Computed values

Mg23Ga6 (Fm-3m) was studied in DFT (r2SCAN), where its unscreened Drude plasma energy equals 3.87 eV, its first (lowest) plasmon energy equals 11.81 eV, its localized surface plasmon resonance quality factor −ε1/ε2 at 633 nm equals 0.99, its total solar absorptance of an opaque surface equals 22 %, its visible light transmission (VLT) through a 10 nm film equals 17 % and its mean ε2 over 800–2500 nm (interband only, no Drude term) equals 63.